{"compound": "amorphous InGaZnO4", "system": "In atom (bonded to 6 O; 3.23 Å from the defect) at interstitial H (charge -1; as H on metal; nearest metals Zn at 1.6 Å, Zn at 1.7 Å, In at 3.2 Å, In at 3.2 Å and Ga at 3.3 Å)", "method": "LAK on r²SCAN geometries", "remark": "such values missed their lab check, which had only other elements; a learned potential made the glass; usually not the lowest form at this charge", "C_Q(¹¹⁵In) [MHz]": 319}
{"compound": "bare ruthenium(0001)", "system": "reaction Ru(chd)(CO)3 → C9H7O3Ru* + H* (by C-H scission; Ru(chd)(CO)3 = tricarbonyl(1,3-cyclohexadiene)ruthenium) at a full inhibitor layer of 3-hexyne (bound by hexyne → C6H9* + ½ H2; 3.2 per nm²), less one molecule per cell,, 1.57 nm² of surface per supercell", "method": "rev-vdW-DF2//r²SCAN+rVV10", "remark": "not checked against measurements", "TS energy relative to separated reactants [eV]": 0.90, "activation barrier relative to the adsorbed state [eV]": 1.40, "inhibitor-induced shift in transition-state energy (inhibited minus uninhibited surface, each at its best site) [eV]": 3.31}
{"compound": "amorphous SiO2 surface with an OH density of 4.1 nm⁻²", "system": "reaction [C2H3O2]* + Ti(NMe2)4 → NMe2* + [C2H3O2]Ti(NMe2)3 (Ti(NMe2)4 = tetrakis(dimethylamido)titanium) at a full inhibitor layer of acetic acid (bound by AcOH + OH* → C2H3O2* + H2O; 3.4 per nm²), cell footprint 1.45 nm², gas pressure set to 10 Pa", "method": "transition-state theory on HSE06-D3(BJ)//r²SCAN+rVV10", "remark": "not checked against measurements; from a constrained structure, not a true saddle; one patch of a glass that a learned potential made; the slab has a lower form; with estimated vibrations", "Arrhenius Ea of the reaction from the adsorbed state at 250 °C [eV]": 0.86, "lg(k/s⁻¹) for the reaction starting from the adsorbed state, 250 °C": 0.1, "log10 of the back-reaction rate constant in s⁻¹ at 250 °C": 11.2, "log10 of the reactive sticking coefficient at 250 °C": -12.6}
{"compound": "vacuum-separated HfO2 (101) slab containing 8 cation planes and constructed from the non-centrosymmetric orthorhombic structure (space group Pca2_1)", "system": "polarization along c, per 36 Å² cell: 1 H2O on each side, 1 H⁺ removed from the positive side and added to the negative side", "method": "r²SCAN+rVV10", "remark": "not checked against measurements", "average bond length in cation layer 7 from the positive polar surface [Å]": 2.135, "average bond length in cation layer 8 from the positive polar surface [Å]": 2.088}
{"compound": "silicon (Si)", "system": "complex of hydrogen at an interstitial site and sulfur on a lattice site, charge +1, C3v symmetry, local vibrational mode: the highest of 2, mainly a stretch of Si-H", "method": "r2SCAN", "harmonic frequency ω [cm-1]": 1977, "harmonic frequency calculated in the 64-atom host supercell with one k-point [cm-1]": 1966, "harmonic wavenumber with deuterium substituted for the hydrogen atom of the defect [cm-1]": 1420, "wavenumber ν̃ in the harmonic approximation (Si-30 replacing one Si-28 atom 1.51 Å away from the defect's H) [cm-1]": 1976}
{"compound": "reaction MoCp2Cl* + Al(CH3)3Cl* → Mo(CH3)Cp2Cl* + Al(CH3)2Cl* on Mo(110)", "method": "optB88-vdW//rev-vdW-DF2", "remark": "this method puts whole depositions too far uphill; a pose with a barely broken bond is lower", "ΔE of reaction with adsorbates at infinite separation [eV]": -0.76}
{"compound": "ZrCl4/TiN(100), clean surface", "system": "coverage 0.86 × 10¹⁴ cm⁻², molecular state", "method": "r²SCAN+rVV10", "net atoms-in-molecules (Bader) charge on the adsorbate [e]": -0.73, "Δφ upon adsorption [eV]": 0.97}
{"compound": "wurtzite GaN", "space_group": "P63mc", "system": "B on Ga's site next to a vacancy of Ga, net spin 1 μB at charge +2 and 0 μB at charge +1, in a metastable form at charge +1", "method": "HISS", "remark": "the same atoms are lower as another defect; the spin is unsure; may be a broken-symmetry spin state; such values missed their lab check", "Eem^vert (e⁻ capture, initial q = +2) [eV]": 2.26, "vertical photoionization energy for electron emission from charge state +1 [eV]": 3.75, "vertical emission energy for radiative capture of a hole by the defect in charge state +1 [eV]": 0.30, "vertical optical ionization energy, hole to the valence band, initial charge state +2 [eV]": 1.80}